Calculated properties

intermetallic OsAl [Pm-3m], vacancy-mediated tin diffusion, Al sublattice, paired with V_Al, rich limits at the elemental references or the onset of spontaneous vacancy formation, other compounds not considered | optB86b-vdW on r²SCAN geometries (remark: the same calculation in r2SCAN missed its lab check; an upper bound; diffusion in real samples may be far faster) | activation energy for diffusion including vacancy formation in the osmium-rich limit: 5.58 eV | activation energy for diffusion including vacancy formation in the aluminum-rich limit: 6.32 eV
a-In-Zn-O (cation ratio In:Zn = 1:2), O atom (bonded to 2 In and 2 Zn at 1.95 to 2.48 Å), undefected host, quenched structure no. 6 | DFT (r2SCAN) (remark: such values missed their lab check; a learned potential made the glass) | ¹⁷O quadrupole coupling constant (C_Q): 2.07 MHz | electric field gradient asymmetry parameter: 0.52
hafnium silicate (HfSiO4) [I41/amd], cobalt replacing hafnium, charge -1, spin 2, about C2v symmetry, nucleus: Co with 6 O at 2.03 to 2.12 Å, part of the defect and with the most spin | PBEsol on HSE06 geometries (remark: transition-metal guests' couplings missed their lab check; the orbital term is left out, and may be large) | isotropic hyperfine coupling constant of ⁵⁹Co: -130 MHz | b(⁵⁹Co) (defined by A_∥ = a + 2b): 41.3 MHz
gaseous SeBr3, name: selenium tribromide | binary-encounter-Bethe (BEB) theory on G0W0 levels//ωB97X-D3(BJ) (remark: this method missed its lab check) | peak electron-impact total ionization cross section (TICS): 17.6 Å²
Se-substituted GaP (F-43m, P-site dopant fraction 6.25%, dopant concentration 1.5×10²¹ cm⁻³), non-SOC calculation, ordered array of neutral impurities, host at its undoped r2SCAN lattice constants | DFT (r2SCAN) (remark: the same calculation in HSE06 missed its lab check; the sampled k-points may miss some valleys) | Fermi level position above the VBM: 2.170 eV | electron optical effective mass: 0.402 m₀ | unscreened plasma energy ħω_p: 2.30 eV
interstitial In near the interface of amorphous SiO2 on amorphous InGaZnO4 (model 2), distance to interface 2 = 3.7 Å, in a-SiO2, CN(O) = 4 at q = +3, CN(O) = 1 at q = +1 | TASK (remark: one site in one model; includes a wider rearrangement of the stack; not converged with the cell's size; an unsure charge correction; the same calculation in HSE06 missed its lab check) | trap energy E_T − E_V for the +3/+1 transition, with respect to the a-InGaZnO4 valence band: 1.82 eV
amorphous-phase Ga2O3, O atom (neighbours Ga at 1.91 Å (which has 4 O), Ga at 1.93 Å (5 O), Ga at 2.24 Å (5 O), Ga at 2.27 Å (5 O); 1.55 Å from the defect) at an O vacancy (charge +2; the missing O was bonded to 3 Ga; nearest metals Ga at 1.7 Å, Ga at 2.0 Å, Ga at 2.8 Å, Ga at 3.3 Å and Ga at 3.3 Å), 1 eV smearing, energy calibration from the experimental ZnO peak position | r²SCAN with a full core hole (remark: not checked against measurements; a learned potential made the glass; includes a lasting rearrangement of the glass) | cross section at the 1st of 3 maxima in the O K-edge NEXAFS spectrum: 1.54 Mb | oxygen K-edge photoabsorption cross section at peak 2 of 3: 0.89 Mb | absolute height of the 3rd of 3 oxygen K-edge absorption peaks: 0.96 Mb
gaseous Mo(CO)5(py)⁺, doublet, cation of: pentacarbonyl(pyridine)molybdenum | ωB97X-D3(BJ) | zero-point vibrational energy (ZPVE): 3.616 eV
4H-silicon carbide, chlorine–vacancy complex (Cl_C–V_Si), hk configuration, C(h) and Si(k) sites, total magnetic moment 1 μ_B for q = 0 and 0 μ_B for q = -1 | DD-r²SCAN (remark: such values missed their lab check) | vertical luminescence energy for conduction-band electron capture, initial defect charge 0: 0.98 eV | vertical optical ionization energy, electron to the conduction band, initial charge state -1: 1.79 eV | E_em^vert (h⁺ capture, initial q = -1): 1.71 eV | E_abs for hole photoemission to the valence band from q = 0 (vertical): 2.52 eV
1L MoS2 with 0.7 O_S substitutions per nm², recoil ejection of MoO from the surface, outward-normal kick to the whole MoO group incl. shared ligands, 5 Mo-S and 2 O-Mo bonds to the surface, Mo 1.63 Å below the highest atom, 1.40 nm² cell, 0 K | r²SCAN molecular dynamics (remark: not checked against measurements) | estimated outward kinetic energy of the ejected MoO after a recoil of 19.47 eV: 0.34 eV | estimated outward kinetic energy of the ejected MoO after a recoil of 20.54 eV: 0.01 eV | estimated outward kinetic energy of the ejected MoOS2 after a recoil of 21.67 eV: 1.17 eV
reaction Ru(cymene)(chd)* + O* → Ru(cyclo[C(C(CH3)2)CHCHC(CH3)CHCH])(chd)* + OH* on Ru(0001) precovered with 7.5 O per nm², 1.59 nm² cell, chd: 1,3-cyclohexadiene, cymene: p-cymene | harmonic transition-state theory on RPBE//rev-vdW-DF2 (remark: includes a transfer of charge that depends on the cell, and is probably overstated; may be too fast, as any rise to the separated fragments isn't counted) | log₁₀(k_1/s⁻¹), forward step, per site with θ = 1 for each adsorbed reactant, T = 200 °C: 3.5 | log₁₀(k_1/s⁻¹), forward step, per site with θ = 1 for each adsorbed reactant, T = 300 °C: 5.2 | log₁₀(k_1/s⁻¹), forward step, per site with θ = 1 for each adsorbed reactant, T = 400 °C: 6.5
(111)-oriented polar orthorhombic Hf0.5Zr0.5O2 (space group Pca2_1) between short-circuited (0001)-oriented ruthenium electrodes, 6 cation planes thick, ordered alloy, hcp Ru strained to fit the film, abrupt single-domain model, polarization counted from cubic fluorite, with Mg in place of all the outermost cations and 1 O removed for each outermost cation at its top interface, polarized away from the top interface | r²SCAN+rVV10 (remark: not checked against measurements) | Φ_n(top interface) − Φ_n(stoichiometric top interface): 1.05 eV